SevenNet-l3i5 (machine-learned potential) gives Cd₂Zn₂SSe₃ [Pm] a polycrystalline shear modulus in the Voigt-Reuss-Hill approximation of 16.58 GPa, a polycrystalline Young's modulus (Hill) of 44.91 GPa, a Hill-averaged Poisson ratio of 0.354, a polycrystalline longitudinal sound velocity of 3.830 km s⁻¹, an aggregate shear-wave velocity V_S of 1.819 km s⁻¹ and a Debye temperature from elastic constants of 206.0 K. PET-OMat-S (machine-learned potential) predicts that MnFeCo₃Ni₃ [P4mm] has a polycrystalline shear modulus in the Voigt-Reuss-Hill approximation of 79.47 GPa, a polycrystalline Young's modulus (Hill) of 205.6 GPa, an elastic stiffness coefficient c11 of 220.8 GPa, an elastic stiffness coefficient c12 of 148.6 GPa, an elastic stiffness coefficient c13 of 134.0 GPa and an elastic stiffness coefficient c33 of 220.0 GPa. rigid-ion Morse (force field) gives SnGe₂SiO₈ [Cmm2] a polycrystalline shear modulus in the Voigt-Reuss-Hill approximation of 144.2 GPa and a polycrystalline Young's modulus (Hill) of 367.2 GPa. PET-OMat-S+D3(BJ) (machine-learned potential) predicts that Mo₃WS₈ [Imm2] has a polycrystalline shear modulus in the Voigt-Reuss-Hill approximation of 36.70 GPa, a polycrystalline Young's modulus (Hill) of 91.25 GPa and a Hill-averaged Poisson ratio of 0.243. DFT (PBEsol) gives CuAu-ordered InGaSb₂ [P4̄m2] (remark: doubtful: the run may have ended in a false, metastable or unconverged electronic or spin state) a polycrystalline shear modulus in the Voigt-Reuss-Hill approximation of 22.59 GPa, a polycrystalline Young's modulus (Hill) of 58.35 GPa, an elastic stiffness coefficient c11 of 76.87 GPa, an elastic stiffness coefficient c12 of 27.33 GPa, a Hill-averaged Poisson ratio of 0.292 and a hardness (Vickers, empirical estimate) of 3.411 GPa. PBE+D2 predicts that wurtzite beryllium sulphide has a polycrystalline shear modulus in the Voigt-Reuss-Hill approximation of 68.19 GPa, a polycrystalline Young's modulus (Hill) of 166.3 GPa, an elastic stiffness coefficient c11 of 196.0 GPa, an elastic stiffness coefficient c12 of 58.12 GPa and an elastic stiffness coefficient c13 of 37.94 GPa. MACE-MPA-0 (machine-learned potential) gives Al5SbAs4 [R3m] a polycrystalline shear modulus in the Voigt-Reuss-Hill approximation of 31.55 GPa, a polycrystalline Young's modulus (Hill) of 82.95 GPa, an elastic stiffness coefficient c11 of 123.2 GPa, an elastic stiffness coefficient c12 of 52.22 GPa, an elastic stiffness coefficient c13 of 46.66 GPa and an elastic stiffness coefficient c33 of 133.1 GPa. PET-OMat-S (machine-learned potential) gives MoVC [P3m1] a polycrystalline shear modulus in the Voigt-Reuss-Hill approximation of 115.7 GPa, a polycrystalline Young's modulus (Hill) of 298.0 GPa, an elastic stiffness coefficient c11 of 449.4 GPa, an elastic stiffness coefficient c12 of 124.4 GPa, an elastic stiffness coefficient c13 of 145.0 GPa and an elastic stiffness coefficient c33 of 386.8 GPa.